Relaxed structures from a DFT study of the aqueous cleavage of the In-O bond of In(OH)2(H2O)-OZn(OH)(H2O)2 (a cluster model of an oxide of In, Ga, Zn or Sn, such as IGZO or ITO) by H3PO4; 3 further explicit waters

They can include metastable forms and fragments. Learned potentials proposed many of the starting structures.

An intermediate (18 H, 1 In, 14 O, 1 P and 1 Zn atoms, singlet), relaxed in B3LYP-D4 in a continuum of water:
35
pbc="F F F"
O -2.325 1.379 -0.812
Zn -1.617 -0.203 -1.877
O -1.282 0.572 -3.692
O -2.855 -1.565 -1.137
O 0.203 -0.699 -1.324
In 0.933 0.169 0.573
O 1.561 1.806 -0.554
O 2.711 -1.224 0.415
O 1.965 0.933 2.424
O -0.071 -1.406 1.7
P -1.41 -0.643 2.024
O -2.614 -1.316 1.354
O -1.614 -0.478 3.523
O -1.104 0.76 1.335
O 1.434 -3.102 -1.018
O 0.527 0.622 4.598
O 0.631 2.218 -3.008
H -1.907 1.235 0.111
H -0.54 1.243 -3.524
H -2.023 1.062 -4.085
H -2.637 -2.477 -1.386
H -2.756 -1.504 -0.093
H 1.741 2.584 -0.006
H 0.809 -2.353 -1.191
H 2.181 1.878 2.359
H 1.425 0.825 3.274
H 0.807 -0.387 -2.018
H 0.974 2.068 -2.073
H 3.456 -0.85 -0.084
H 0.954 -3.705 -0.43
H 2.401 -2.021 -0.101
H 0.932 -0.027 5.193
H -0.306 0.18 4.243
H 1.414 2.192 -3.578
H -1.999 2.235 -1.133

An intermediate (18 H, 1 In, 14 O, 1 P and 1 Zn atoms, singlet), relaxed in B3LYP-D4 in a continuum of water:
35
pbc="F F F"
O -1.686 -0.661 -2.389
Zn -1.975 -0.794 -0.262
O -4.122 -0.544 -0.518
O -2.164 -0.706 1.868
O -0.052 -1.368 0.055
In 1.402 0.001 0.848
O 0.095 0.414 2.46
O 2.454 -1.935 1.584
O 4.042 2.77 -0.31
O 2.231 -0.054 -1.299
P 1.397 1.138 -1.815
O 0.457 0.833 -2.954
O 2.397 2.277 -2.33
O 0.68 1.676 -0.537
O -1.89 1.343 -0.331
O -2.524 -2.9 -0.451
O 3.158 1.001 1.435
H -0.874 -0.115 -2.612
H -4.661 -1.011 0.141
H -4.394 0.386 -0.454
H -1.3 -0.268 2.188
H -2.883 -0.128 2.166
H 0.499 0.184 3.309
H -0.915 1.568 -0.429
H 3.902 3.654 0.06
H 3.055 2.526 -1.61
H 0.303 -1.713 -0.777
H 3.056 1.356 2.331
H 2.167 -2.732 1.108
H -2.163 1.73 0.514
H 3.422 -1.91 1.497
H -3.393 -3.148 -0.095
H -1.888 -3.472 0.009
H 3.702 2.129 0.394
H -1.533 -1.529 -2.792

An intermediate (18 H, 1 In, 14 O, 1 P and 1 Zn atoms, singlet), relaxed in B3LYP-D4 in a continuum of water:
35
pbc="F F F"
O 1.784 -1.366 2.452
Zn 0.961 0.582 2.213
O 2.539 -1.371 -1.998
O -0.896 -0.357 2.396
O 1.629 0.68 0.346
In 0.546 -0.623 -1.033
O 0.84 -2.283 0.23
O 0.559 0.875 -2.527
O -0.649 -1.925 -2.49
O -1.345 0.061 -0.153
P -2.115 1.4 -0.41
O -3.387 1.122 -1.191
O -2.329 2.146 0.897
O -1.14 2.319 -1.296
O -0.135 2.375 2.296
O 2.077 1.236 3.83
O -2.937 -0.72 -3.069
H 1.455 -1.815 1.593
H 2.615 -2.34 -2.027
H 2.648 -1.074 -2.917
H -1.224 -0.29 1.448
H -0.821 -1.304 2.586
H -0.002 -2.73 0.403
H 1.575 1.589 0.015
H -1.541 -1.506 -2.697
H -0.843 -2.802 -2.122
H -3.148 -0.039 -2.364
H 2.149 2.2 3.928
H 0.229 0.52 -3.365
H 0.35 3.137 1.944
H -0.992 2.317 1.752
H 2.983 0.892 3.897
H -0.485 1.791 -1.887
H -3.7 -1.317 -3.09
H 2.752 -1.38 2.409

An intermediate (18 H, 1 In, 14 O, 1 P and 1 Zn atoms, singlet), relaxed in B3LYP-D4 in a continuum of water:
35
pbc="F F F"
O 2.237 1.76 0.062
Zn 0.096 1.84 0.251
O 0.357 0.753 2.097
O -0.174 3.126 -1.478
O -0.098 0.202 -0.935
In 0.771 -1.711 -0.505
O 1.73 -3.561 -0.593
O 2.17 -0.724 0.778
O -1.998 1.941 0.704
O -0.635 -2.221 1.087
P -2.08 -1.694 1.218
O -2.14 -0.367 1.96
O -2.835 -2.72 2.231
O -2.795 -1.717 -0.123
O 0.328 3.716 1.316
O 1.952 -1.204 -2.493
O -0.976 -2.523 -1.852
H 2.516 1.873 -0.86
H -0.486 0.245 2.195
H 1.049 0.087 1.844
H -0.394 3.865 1.948
H -2.906 -3.62 1.874
H 1.108 -4.226 -0.922
H 0.121 2.715 -2.307
H 2.116 -0.251 -2.583
H -2.199 1.058 1.136
H -1.047 -2.056 -2.699
H -1.777 -2.243 -1.309
H 2.896 -1.291 1.075
H 1.139 3.739 1.849
H 0.29 3.977 -1.432
H 2.828 -1.623 -2.532
H -1.023 0.087 -1.195
H -2.547 1.981 -0.094
H 2.405 0.788 0.287

The products' complex (18 H, 1 In, 14 O, 1 P and 1 Zn atoms, singlet), relaxed in B3LYP-D4 in a continuum of water:
35
pbc="F F F"
O 0.686 1.44 -2.2
Zn -0.731 1.694 -0.618
O -1.6 -0.158 -1.068
O -2.146 2.561 -2.01
O 0.832 1.251 0.724
In 1.367 -2.147 -0.399
O 0.014 -1.994 -2.025
O 2.202 -0.284 -0.945
O 2.426 -1.759 1.663
O -2.112 -0.826 1.544
P -0.864 -1.531 2.039
O 0.208 -0.602 2.6
O -0.257 -2.471 0.973
O -1.401 -2.493 3.226
O -2.082 1.782 1.047
O 2.506 -3.856 -0.592
O -0.215 3.778 -0.31
H 1.341 0.75 -1.874
H -0.987 -0.852 -1.478
H 0.567 0.64 1.462
H -2.571 3.377 -1.698
H -2.876 1.95 -2.201
H -0.517 -2.803 -2.085
H 3.17 -0.291 -0.926
H 1.717 -1.26 2.161
H 3.173 -1.145 1.576
H 0.278 1.066 -2.996
H 1.498 0.725 0.199
H -1.894 -0.547 -0.21
H -1.734 2.315 1.779
H -2.131 0.844 1.391
H -0.699 -3.022 3.641
H 2.298 -4.283 -1.437
H 0.622 3.863 0.174
H -0.09 4.289 -1.126

The products' complex (18 H, 1 In, 14 O, 1 P and 1 Zn atoms, singlet), relaxed in B3LYP-D4 in a continuum of water:
35
pbc="F F F"
O 0.893 1.762 -1.799
Zn -0.532 1.833 -0.207
O -1.619 0.257 -1.057
O -1.901 1.724 1.44
O 0.932 0.916 1.001
In 1.089 -2.175 -0.856
O -0.266 -1.56 -2.368
O 2.179 -0.362 -0.962
O 2.114 -2.408 1.243
O -2.277 -0.9 1.348
P -1.131 -1.848 1.647
O 0.031 -1.219 2.409
O -0.618 -2.567 0.379
O -1.802 -2.999 2.568
O 0.22 3.724 0.546
O 2.019 -3.926 -1.43
O -1.797 3.149 -1.376
H 1.459 0.948 -1.636
H -1.091 -0.406 -1.611
H 0.576 0.194 1.583
H -1.513 2.037 2.272
H -2.077 0.748 1.567
H 0.228 -1.18 -3.11
H 3.138 -0.496 -0.942
H 1.459 -1.946 1.84
H 2.935 -1.894 1.299
H 0.47 1.628 -2.662
H 1.552 0.445 0.379
H -1.99 -0.269 -0.31
H 0.403 4.384 -0.142
H 1.059 3.615 1.023
H -1.176 -3.695 2.83
H 1.743 -4.151 -2.331
H -2.103 3.942 -0.908
H -2.605 2.695 -1.667

The reactants' complex (18 H, 1 In, 14 O, 1 P and 1 Zn atoms, singlet), relaxed in B3LYP-D4 in a continuum of water:
35
pbc="F F F"
O -1.145 0.877 -1.019
Zn 0.191 1.763 0.395
O -1.079 1.463 2.029
O 1.395 -2.87 0.691
O 1.331 0.07 0.536
In 1.558 -1.369 -0.987
O -0.793 3.708 0.19
O 1.104 0.132 -2.423
O 3.352 -2.212 -1.541
O -0.915 -2.714 1.762
P -2.106 -1.905 1.278
O -2.457 -0.707 2.147
O -3.343 -2.969 1.405
O -2.013 -1.514 -0.207
O 1.445 2.404 -1.241
O -0.221 -2.507 -1.701
O 1.529 2.786 1.804
H -0.531 0.598 -1.74
H -0.597 1.52 2.867
H 1.27 -0.342 1.41
H 0.458 -2.826 1.107
H 1.516 -3.782 0.384
H -0.989 3.952 -0.729
H 1.298 -0.134 -3.333
H -4.196 -2.58 1.155
H 3.694 -1.75 -2.322
H -1.513 0.017 -0.668
H 1.515 3.752 1.708
H -1.603 0.591 2.063
H 1.071 3.137 -1.752
H 1.421 1.6 -1.851
H -1.002 -2.174 -1.115
H -0.447 -2.258 -2.612
H 2.457 2.534 1.669
H -1.654 3.709 0.64

The reactants' complex (18 H, 1 In, 14 O, 1 P and 1 Zn atoms, singlet), relaxed in B3LYP-D4 in a continuum of water:
35
pbc="F F F"
O -1.775 1.805 -0.595
Zn 0.154 1.929 0.258
O 3.277 -1.38 -0.215
O 0.434 -2.866 0.446
O 0.8 0.078 0.475
In 1.113 -1.315 -1.122
O 1.664 3.209 1.078
O 1.485 0.214 -2.556
O 1.685 -2.893 -2.362
O -1.033 -1.437 2.018
P -2.378 -0.783 1.728
O -2.616 0.488 2.531
O -3.457 -1.902 2.22
O -2.624 -0.55 0.229
O 0.948 2.466 -1.571
O -1.081 -1.347 -1.694
O -0.874 2.349 2.024
H -1.731 1.749 -1.562
H 3.549 -0.533 0.177
H 0.242 -0.36 1.153
H -0.223 -2.409 1.069
H -0.045 -3.601 0.032
H 2.5 3.186 0.585
H 2.379 0.145 -2.922
H -4.378 -1.621 2.092
H 1.606 -3.73 -1.882
H -2.175 0.931 -0.293
H -0.302 2.419 2.804
H 3.965 -1.599 -0.865
H 0.32 2.918 -2.154
H 1.196 1.568 -2.041
H -1.687 -1.076 -0.925
H -1.275 -0.728 -2.415
H -1.564 1.637 2.248
H 1.904 3.036 2.004

The reactants' complex (18 H, 1 In, 14 O, 1 P and 1 Zn atoms, singlet), relaxed in B3LYP-D4 in a continuum of water:
35
pbc="F F F"
O -1.58 1.946 -0.171
Zn -0.141 1.653 1.224
O -1.337 1.659 2.833
O 0.615 -2.807 -0.076
O 0.705 -0.107 1.112
In 1.525 -0.79 -0.745
O 3.413 -1.219 0.541
O 2.083 1.26 -1.157
O 2.587 -1.749 -2.254
O -2.488 -0.542 -0.231
P -2.561 -1.215 1.142
O -1.303 -2.011 1.489
O -3.787 -2.274 0.963
O -2.946 -0.244 2.255
O -0.105 2.034 -2.433
O -0.428 -0.64 -1.871
O 1.42 2.8 0.74
H -1.147 2.096 -1.05
H -0.885 1.463 3.669
H 0.062 -0.78 1.429
H -0.21 -2.604 0.472
H 0.32 -3.333 -0.836
H 3.209 -1.252 1.491
H 2.96 1.321 -1.562
H -3.946 -2.807 1.759
H 2.048 -1.768 -3.059
H -2.042 1.057 -0.244
H 1.198 3.686 0.41
H -2.005 0.889 2.67
H 0.815 1.874 -2.074
H -0.027 2.629 -3.193
H -1.213 -0.676 -1.241
H -0.467 0.253 -2.284
H 1.81 2.263 -0.059
H 3.845 -2.066 0.34
